DFT results

c-boron nitride, sulfur atom occupying a nitrogen lattice site adjacent to a boron vacancy defect, charge -1, spin 1/2, about C3v symmetry, nucleus: B with 4 N at 1.49 to 1.58 Å, 2.83 Å from the atom with the most spin, mean of 6 alike by DD-PBE0 on HSE06 geometries -> isotropic ¹¹B hyperfine coupling a -4.84 MHz, axial ¹¹B hyperfine coupling b (A∥ = a + 2b) 0.92 MHz, quadrupole coupling eQVzz/h of ¹¹B -0.93 MHz, net spin on the atom (in its Voronoi cell) -0.002 electrons